## Cd3MgTe3Se (R3m)
PBEsol results
me*: 0.09 m₀

## CdHgSSe (P3m1)
LAK results
me*: 0.06 m₀

## CdTlSbCl6 (P312)
r²SCAN results
me*: 1.18 m₀

## CdZnHgMgS4 (Cm)
PBEsol results
me*: 0.13 m₀